DFT results

r2SCAN on HSE06 geometries predicts that tellurium on the oxygen site in β-Ga2O3 (C2/m) (net charge +1, electron spin 1/2, host O site with 3 bonds to Ga averaging 1.91 Å, symmetry close to Cs) (remark: this charge is never the stable one) has a N↑ − N↓ summed over all Ga atoms of 0.06 electrons, a N↑ − N↓ summed over all O atoms of 0.41 electrons and a N↑ − N↓ summed over all Te atoms of 0.53 electrons. r2SCAN on HSE06 geometries predicts that silicon on the gallium site neighboring hydrogen at an interstitial site in zinc-blende GaP (F-43m) (+1 charge state, S = 1/2, near-C3v symmetry) (remark: this charge is never the stable one) has a N↑ − N↓ summed over all Ga atoms of 0.10 electrons, a N↑ − N↓ summed over all H atoms of 0.14 electrons, a N↑ − N↓ summed over all P atoms of 0.54 electrons and a N↑ − N↓ summed over all Si atoms of 0.22 electrons. HSE06 gives lithium on the gallium site neighboring a nitrogen vacancy in α-GaN (q = 0, S = 1/2, approximate Cs symmetry) (remark: this charge is never the stable one) a N↑ − N↓ summed over all Ga atoms of 0.62 electrons, a N↑ − N↓ summed over all Li atoms of 0.06 electrons and a N↑ − N↓ summed over all N atoms of 0.33 electrons.